Calculated properties

ZnMoO4 in P-1, #2, Li_{Zn} defect | derived from HSE06, and from the study of a defect (r2SCAN, against HSE06's band edges) | depth of the dopant acceptor level from the nearest band edge: 1.04 eV
Zn3BeO4 in I-42m, #121, Li_{Zn} defect | derived from HSE06, and from the study of a defect (r2SCAN, against HSE06's band edges, with one trapped carrier's self-interaction removed) | depth of the dopant acceptor level from the nearest band edge: 0.76 eV